β-AgGaO$_2$, +0.5% equibiaxial strain in (100)
functional: PBEsol
remark: doubtful: the gap is so narrow that the bands may be inverted
hole effective mass (harmonic mean over directions): 3.299 m₀

Cd$_4$Sn$_2$STe$_5$ (No. 156), fixed Pb$_4$Sn$_2$STe$_5$ cell
functional: PBEsol
mean distance to the closest neighbouring atom: 2.931 angstrom
Cd-site bond length averaged over the 6 nearest neighbours: 3.155 angstrom